Calculated properties

1. wurtzite AlN (P63mc), Al on N's site, net spin 2 μB at charge 0 and 1 μB at charge -1: r²SCAN (remark: this method missed its lab check) acceptor level (0/1−) above Ev 3.49 eV, acceptor level (0/1−) below Ec 1.42 eV
2. rutile TiO2, tungsten substituting for titanium, net spin 0 μB at charge +2 and 1 μB at charge +1: HISS (remark: depends on the cell's size; this method missed its lab check) double donor level (2+/1+) above Ev 3.39 eV, double donor level (2+/1+) below Ec 0.77 eV
3. beta-Ga2O3 (C2/m), S on O's site next to a vacancy of Ga, on the Ga site with 4 O neighbours at a mean 1.84 Å and the O site with 3 Ga neighbours at a mean 1.91 Å, net spin 1 μB at charge -2 and 0 μB at charge -3: DD-r2SCAN (remark: one charge is never the lowest (negative U)) triple acceptor level (2−/3−) above Ev 3.71 eV, triple acceptor level (2−/3−) below Ec 1.84 eV
4. diamond cubic Si (Fd-3m), B on Si's site next to Ga on Si's site, net spin 1 μB at charge -1 and 0 μB at charge -2: DD-r2SCAN (remark: the pair isn't bound at some charges) double acceptor level (1−/2−) above Ev 0.44 eV, double acceptor level (1−/2−) below Ec 0.71 eV
5. zircon-type HfSiO4, gold substituting for silicon: G0W0 from r2SCAN + r2SCAN relaxation energies (remark: spin-orbit coupling matters here, and is left out; less sure for a partly filled d or f shell; the host's gap may be too narrow; not converged with the cell's size; not checked against measurements) donor level (1+/0) above Ev 1.59 eV, acceptor level (0/1−) above Ev 2.49 eV, double acceptor level (1−/2−) above Ev 3.86 eV, triple acceptor level (2−/3−) above Ev 4.57 eV
6. In3AlAs4 (P-43m), Nb on In's site, an ordered alloy: r2SCAN+rVV10 with HSE06 band edges (remark: spin-orbit coupling matters here, and is left out; less sure for a partly filled d or f shell; a charge may not be stable) double donor level (2+/1+) above Ev 0.15 eV, double donor level (2+/1+) below Ec 0.89 eV
7. sphalerite ZnSe, copper substituting for zinc, net spin 1 μB at charge 0 and 0 μB at charge -1: r²SCAN (remark: this method missed its lab check) acceptor level (0/1−) above Ev 0.49 eV, acceptor level (0/1−) below Ec 1.38 eV [lab value: ZnSe (F-43m): defect level above the valence band 0.72 eV (single crystal, for Cu, acceptor, Cu on Zn site, neutral to singly negative), defect level below the conduction band 1.98 eV (single crystal, for Cu, acceptor, Cu on Zn site, singly negative to neutral)]
8. Al4Sb3As (P-43m), fluorine substituting for antimony, an ordered alloy: DD-RSH-CAM (remark: spin-orbit coupling matters here, and is left out) transition level (2+/0) above Ev 0.33 eV, transition level (2+/0) below Ec 1.14 eV
9. Aurivillius-phase SrBi2Ta2O9 (Cmc21), Au on Bi's site: G0W0 from r2SCAN + r2SCAN relaxation energies (remark: spin-orbit coupling matters here, and is left out; less sure for a partly filled d or f shell; the host's gap is unsure; not converged with the cell's size; not checked against measurements) transition level (0/2−) above Ev 2.58 eV
10. Se-substitutional Ti in freestanding ML InSe: HSE (remark: the same atoms are lower as another defect; such values missed their lab check) donor level (1+/0) above Ev 0.90 eV, donor level (1+/0) below Ec 1.36 eV, (+1/0) charge transition level relative to the vacuum level -5.53 eV, acceptor level (0/1−) above Ev 2.30 eV, acceptor level (0/1−) below Ec -0.03 eV, (0/-1) charge transition level relative to the vacuum level -4.13 eV
11. 4H-SiC (P6_3mc), complex formed by interstitial oxygen and a carbon self-interstitial, net spin 0 μB at charge +2 and 1 μB at charge +1: HSE double donor level (2+/1+) above Ev 1.14 eV, double donor level (2+/1+) below Ec 2.00 eV
12. rutile GeO2 (P4_2/mnm), osmium substituting for germanium, net spin 0 μB at charge +2 and 1 μB at charge +1: DD-r2SCAN (remark: a lower electronic state was found) double donor level (2+/1+) above Ev 1.16 eV, double donor level (2+/1+) below Ec 3.84 eV